Simulation summary

1. O_C defect near the polar-face SiO<sub>2</sub>/4H-SiC interface, 0.5 Å deep in 4H-SiC from interface 1, SiO<sub>2</sub> on the (0001) Si face, 4-fold Si-coordinated site: HSE (remark: one site in one model; shallow levels aren't counted; its depth differs with its charge) stable charge with the Fermi level at the VBM of 4H-SiC 2 e, stable charge with the Fermi level at the CBM of 4H-SiC 0.00 e